Formula & Symmetry & Method & Minimum direct G0W0 band gap (r2SCAN starting point) [eV] & r2SCAN-based G0W0 direct–fundamental gap difference [eV] \\
\hline
monoclinic Cs2Sr3I8 & C2/m & G0W0 from r2SCAN & 6.60 & 0.05 \\